{"compound": "otherwise H-covered Si(110)", "system": "band of the rock of SiH2 bonded to Cl and Ge (one mode per cell) at the reacting site after the step SiH2Cl2(g) → SiH2Cl* + Cl* (at two bonded surface atoms (bare Ge and bare Ge)), 1.3 nm² cell", "method": "r2SCAN+rVV10", "remark": "not checked against measurements; this method's intensities are noisy on Si and Ge, and weak ones by twofold or more; the product may have lower forms", "I_IR per cell (E ⊥ surface) [km/mol]": 0.2}